Computed values

| Crystal | System | Functional | Remark | Segregation energy from a substitutional site in bulk CoSi (negative if bound) [eV] |
|---|---|---|---|---|
| Cl in place of Si at the CoSi(001) (B20) / TiN(111) (N-terminated) coincidence interface | substitutional at the most loosely packed Si site, 1.15 nm² per solute, 6:15 supercell matching, rotation 0°, in-plane strain in TiN of 1.5% and -2.4% | r²SCAN | not checked against measurements; an idealized interface, with no sites tried inside the TiN; the host has moments that may be an artifact; the interface was relaxed in a higher electronic state | -1.96 |